First-principles data

| Formula | Space group | Method | Result |
|---|---|---|---|
| Cs2SnSb2S6 | P-3 | r2SCAN+rVV10 | modulus of the sulfur nuclear quadrupole coupling e²Qq/h 21.3 MHz; highest NQR transition frequency for S 11.8 MHz |
| tetragonal IrPdAl₂ | P4/mmm | r²SCAN | modulus of the aluminum nuclear quadrupole coupling e²Qq/h 0.958 MHz; highest NQR transition frequency for Al 0.288 MHz |
| tetragonal SrPd₈Zn₄ | I4/mmm | r²SCAN | modulus of the zinc nuclear quadrupole coupling e²Qq/h 11.3 MHz; highest NQR transition frequency for Zn 3.39 MHz |
| orthorhombic SrAu₅Ge₂ | Immm | r²SCAN | modulus of the germanium nuclear quadrupole coupling e²Qq/h 40.1 MHz; highest NQR transition frequency for Ge 6.53 MHz |
| hexagonal Y₃Mg₃IrPdCu | P-6 | r²SCAN | modulus of the copper nuclear quadrupole coupling e²Qq/h 5.18 MHz; highest NQR transition frequency for Cu 2.59 MHz |
| monoclinic SrCoGe₂O₆ | C2/c | r2SCAN+U | modulus of the cobalt nuclear quadrupole coupling e²Qq/h 98.9 MHz; highest NQR transition frequency for Co 21.0 MHz; electric field gradient V_zz at Ge -11.2 ×10²¹ V/m²; EFG asymmetry (Ge) 0.68; modulus of the germanium nuclear quadrupole coupling e²Qq/h 53.3 MHz; highest NQR transition frequency for Ge 8.54 MHz |
| trigonal NaLiUI₆ | P-31c | r2SCAN+U | modulus of the lithium nuclear quadrupole coupling e²Qq/h 0.0057 MHz; highest NQR transition frequency for Li 0.0028 MHz; electric field gradient V_zz at I 14.6 ×10²¹ V/m²; EFG asymmetry (I) 0.95; modulus of the iodine nuclear quadrupole coupling e²Qq/h 242 MHz; highest NQR transition frequency for I 64.6 MHz |
| LuNiGa4 | Cmcm | r²SCAN | modulus of the nickel nuclear quadrupole coupling e²Qq/h 6.66 MHz; highest NQR transition frequency for Ni 3.46 MHz |
| trigonal K₃LaSb₂O₆ | P-3m1 | r²SCAN | modulus of the antimony nuclear quadrupole coupling e²Qq/h 416 MHz; highest NQR transition frequency for Sb 125 MHz; electric field gradient V_zz at O 7.01 ×10²¹ V/m²; EFG asymmetry (O) 0.18; modulus of the oxygen nuclear quadrupole coupling e²Qq/h 4.34 MHz; highest NQR transition frequency for O 1.29 MHz |
| antiperovskite Mn₃NiN | Pm-3m | r²SCAN | modulus of the nickel nuclear quadrupole coupling e²Qq/h 3.50 MHz; highest NQR transition frequency for Ni 1.75 MHz; electric field gradient V_zz at N -0.41 ×10²¹ V/m²; EFG asymmetry (N) 0.00; modulus of the nitrogen nuclear quadrupole coupling e²Qq/h 0.203 MHz; highest NQR transition frequency for N 0.152 MHz |
| tetragonal TiNbCu₂Si₄ | P4mm | r²SCAN | modulus of the niobium nuclear quadrupole coupling e²Qq/h 16.4 MHz; highest NQR transition frequency for Nb 2.74 MHz; electric field gradient V_zz at Cu 1.34 ×10²¹ V/m²; EFG asymmetry (Cu) 0.19; modulus of the copper nuclear quadrupole coupling e²Qq/h 7.15 MHz; highest NQR transition frequency for Cu 3.59 MHz |
| CsAuI2Cl | I4/mmm | r2SCAN+rVV10 | modulus of the iodine nuclear quadrupole coupling e²Qq/h 1373 MHz; highest NQR transition frequency for I 412 MHz; electric field gradient V_zz at Cl 20.4 ×10²¹ V/m²; EFG asymmetry (Cl) 0.00; modulus of the chlorine nuclear quadrupole coupling e²Qq/h 40.4 MHz; highest NQR transition frequency for Cl 20.2 MHz |